DFT results

AlFeMnW in No. 216 by PBEsol+DMFT => highest long-lived on-site d-electron moment in the paramagnetic (PM) phase 0.096 μ_B, largest instantaneous d-shell moment m_inst 1.778 μ_B, quasiparticle mass enhancement 1.224
Ti4SiC2Sb in No. 187 by SevenNet-l3i5 (machine-learned potential) (remark: without LO-TO splitting) => maximum zone-center phonon frequency (no LO-TO splitting) 555 cm-1